| Compound | Space group | Case | Theory | Remark | Result |
|---|---|---|---|---|---|
| Ni7Ir | #225 | (Ir_Ni + Ni_Ir) defect complex, charge: 0 | r²SCAN | - | antisite pair formation energy (nearby sites) -0.14 eV |
| AgMg2InSe4 | #8 | In-on-Mg antisite defect (In_Mg), site 2a: 0.23 0 0.58 | HSE06 | - | transition level ε(+/0) measured from the VBM 1.13 eV; transition level ε(+/0) measured down from the CBM 0.03 eV |
| SiO2 | #20 | N dopant on an O site (N_O), on the 4b lattice site at 0, 0.15, 0.25 | HSE06 | - | transition level ε(+/0) measured from the VBM 1.24 eV; transition level ε(+/0) measured down from the CBM 6.25 eV; transition level ε(0/-) measured from the VBM 3.69 eV; transition level ε(0/-) measured down from the CBM 3.80 eV |
| Rb6InP3S14 | #15 | S vacancy defect (Vac_S), 8f site at (0.04, 0.48, 0.13), most favorable growth conditions for the defect | r²SCAN+rVV10 with HSE06 band edges | From another starting structure this defect rearranged the whole cell, so a lower form exists, its energies are upper limits, and its levels may be wrong | E_f(q = 0, EF = E_VBM) 0.10 eV; E_f(q = -1, EF = E_VBM) 2.68 eV; E_f(q = -2, EF = E_VBM) 5.29 eV |